Computed values

## bare W(110) slab, reaction Et2S2 → C2H5S* + C2H5S* (Et2S2 = diethyl disulfide), 1.13 nm² supercell, gas pressure 10 Pa
transition-state theory on optB88-vdW//r²SCAN+rVV10 results
remark: r2SCAN+rVV10 missed its lab check on sticking probabilities; a lower, reacted state exists; an upper limit; no saddle was found
log10 of the site-normalised net rate (s⁻¹) at 150 °C, parallel reactions not considered: 4.4
log10 of the site-normalised net rate (s⁻¹) at 250 °C, parallel reactions not considered: 4.3
log10 of the site-normalised net rate (s⁻¹) at 350 °C, parallel reactions not considered: 4.3
log10 of the site-normalised net rate (s⁻¹) at 450 °C, parallel reactions not considered: 4.2

## amorphous SiO2 with 4.1 OH per nm², reaction O-H* + Si2Cl6 → O-Si(SiCl3)Cl2* + HCl at a full inhibitor layer of (dimethylamino)trimethylsilane (bound by SiMe3(NMe2) + H* → SiC3H9* + C2H7N; 2.8 per nm²), 1.45 nm² cell, gas at 10 Pa
transition-state theory on rev-vdW-DF2//r²SCAN+rVV10 results
remark: not checked against measurements; one patch of a glass that a learned potential made; the slab has a lower form; with estimated vibrations
log10 of the site-normalised net rate (s⁻¹) at 250 °C, parallel reactions not considered: -22.7
log10 of the site-normalised net rate (s⁻¹) at 400 °C, parallel reactions not considered: -18.0
log10 of the site-normalised net rate (s⁻¹) at 550 °C, parallel reactions not considered: -15.0

## β-Si3N4(0001) with 6.0 Si-H and 6.0 NH per nm², reaction N-H* + HfCl4 → N-HfCl3* + HCl, 1.50 nm² cell, gas at 10 Pa
transition-state theory on r²SCAN+rVV10 results
remark: this method missed its lab check on sticking probabilities; a lower path may exist; with estimated vibrations
log10 of the site-normalised net rate (s⁻¹) at 150 °C, parallel reactions not considered: -20.2
log10 of the site-normalised net rate (s⁻¹) at 250 °C, parallel reactions not considered: -16.5
log10 of the site-normalised net rate (s⁻¹) at 350 °C, parallel reactions not considered: -14.0
log10 of the site-normalised net rate (s⁻¹) at 450 °C, parallel reactions not considered: -12.2

## amorphous HfO2 with 6.7 OH per nm², reaction [C4H10N]* + HfCl4 → Cl* + [C4H10N]HfCl3 at a full inhibitor layer of butylamine (bound by BuNH2 + OH* → C4H10N* + H2O; 4.2 per nm²), less one molecule per cell,, 1.19 nm² cell, gas at 10 Pa
transition-state theory on r²SCAN+rVV10 results
remark: not checked against measurements; from a constrained structure, not a true saddle; in the adsorbed product the ligand only bridges to the surface; one patch of a glass that a learned potential made; the constraint may raise the top; the products lie above the transition state; with estimated vibrations
log10 of the site-normalised net rate (s⁻¹) at 150 °C, parallel reactions not considered: -1.7
log10 of the site-normalised net rate (s⁻¹) at 250 °C, parallel reactions not considered: 2.2
log10 of the site-normalised net rate (s⁻¹) at 350 °C, parallel reactions not considered: 3.9

## bare TiN(100), reaction [C4H9S]* + ZrCl4 → Cl* + [C4H9S]ZrCl3* at a full inhibitor layer of butanethiol (bound by BuSH → C4H9S* + ½ H2; 5.6 per nm²), less one molecule per cell,, 1.78 nm² cell, gas at 10 Pa
transition-state theory on rev-vdW-DF2//r²SCAN+rVV10 results
remark: not checked against measurements; from a constrained structure, not a true saddle; in the adsorbed product the ligand only bridges to the surface; its electronic state is in doubt; other bonds change too; the reference layer relaxed to a lower form; with estimated vibrations
log10 of the site-normalised net rate (s⁻¹) at 150 °C, parallel reactions not considered: -12.8
log10 of the site-normalised net rate (s⁻¹) at 250 °C, parallel reactions not considered: -10.6
log10 of the site-normalised net rate (s⁻¹) at 350 °C, parallel reactions not considered: -9.1

## bare Ru(0001), reaction [C2F3O2]* + Hf(NMe2)4 → NMe2* + [C2F3O2]Hf(NMe2)3* (Hf(NMe2)4 = tetrakis(dimethylamido)hafnium) at a full inhibitor layer of CF3COOH (bound by CF3COOH → C2O2F3* + ½ H2; 6.3 per nm²), less one molecule per cell,, 1.57 nm² cell, gas at 10 Pa
transition-state theory on optB88-vdW//r²SCAN+rVV10 results
remark: not checked against measurements; from a constrained structure, not a true saddle; the adsorbed precursor is ionized, so this holds only at about one per cell; with estimated vibrations
log10 of the site-normalised net rate (s⁻¹) at 150 °C, parallel reactions not considered: -14.2
log10 of the site-normalised net rate (s⁻¹) at 250 °C, parallel reactions not considered: -12.8
log10 of the site-normalised net rate (s⁻¹) at 350 °C, parallel reactions not considered: -11.8

## amorphous Al₂O₃ with 7.2 OH/nm², reaction [C5H7O2]* + HfCl4 → Cl* + [C5H7O2]HfCl3* at a full inhibitor layer of acetylacetone (enol) (bound by Hacac + OH* → C5H7O2* + H2O; 3.6 per nm²), 1.11 nm² supercell, gas pressure 10 Pa
transition-state theory on HSE06-D3(BJ)//r²SCAN+rVV10 results
remark: not checked against measurements; a product has no bond to the surface, and might desorb; an unconfirmed saddle; one patch of a glass that a learned potential made; the slab has a lower form; with estimated vibrations
log10 of the site-normalised net rate (s⁻¹) at 150 °C, parallel reactions not considered: -3.8
log10 of the site-normalised net rate (s⁻¹) at 250 °C, parallel reactions not considered: -0.6
log10 of the site-normalised net rate (s⁻¹) at 350 °C, parallel reactions not considered: 1.3

## bare Mo(110), reaction SiH2(NEt2)2 → SiH(NEt2)2* + H* (SiH2(NEt2)2 = bis(diethylamino)silane) at a full inhibitor layer of (dimethylamino)trimethylsilane (bound by SiMe3(NMe2) → SiC5H14N* + ½ H2; 2.0 per nm²), 1.54 nm² cell, gas at 10 Pa
transition-state theory on optB88-vdW//r²SCAN+rVV10 results
remark: not checked against measurements; from a constrained structure, not a true saddle; the inhibitors move aside, over an unknown barrier; the top may be a constrained point on the way into the layer; with estimated vibrations
log10 of the site-normalised net rate (s⁻¹) at 150 °C, parallel reactions not considered: -3.1
log10 of the site-normalised net rate (s⁻¹) at 250 °C, parallel reactions not considered: -3.1
log10 of the site-normalised net rate (s⁻¹) at 350 °C, parallel reactions not considered: -3.0